## niobium trialuminide (I4/mmm), Be impurity, Δμ_i ≤ 0 and vacancy E_f ≥ 0 as the only bounds on the rich limits, no limits from other compounds
r2SCAN results
remark: this method missed its lab check
equilibrium activation energy Q for diffusion via Al vacancies in the Nb-rich limit, measured from its lowest-energy site: 3.15 eV
activation energy for Al-vacancy-mediated diffusion at equilibrium under Al-rich conditions, referenced to the most stable site: 3.79 eV

## PtAl2 (Fm-3m), dissolved Si, rich limits set by the pure elements or spontaneous vacancies, ignoring other compounds
PBEsol on r²SCAN geometries results
remark: the same calculation in r2SCAN missed its lab check
equilibrium activation energy Q for diffusion via Al vacancies in the Pt-rich limit, measured from its lowest-energy site: 2.52 eV
activation energy for Al-vacancy-mediated diffusion at equilibrium under Al-rich conditions, referenced to the most stable site: 4.81 eV

## gold dialuminide (Fm-3m), Cd impurity, Δμ_i ≤ 0 and vacancy E_f ≥ 0 as the only bounds on the rich limits, no limits from other compounds
PBEsol on r²SCAN geometries results
remark: the same calculation in r2SCAN missed its lab check
equilibrium activation energy Q for diffusion via Al vacancies in the Au-rich limit, measured from its lowest-energy site: 2.16 eV
activation energy for Al-vacancy-mediated diffusion at equilibrium under Al-rich conditions, referenced to the most stable site: 2.83 eV